When an O atom (bonded to 1 In and 2 Ga at 1.83 to 2.15 Å) in a-InGaZnO₄ (low density, 5.53 g/cc) (quenched sample no. 2, free of defects) is calculated with r2SCAN with semicore states (remark: such values missed their lab check; a learned potential made the glass), the C_Q(¹⁷O) is 4.14 MHz.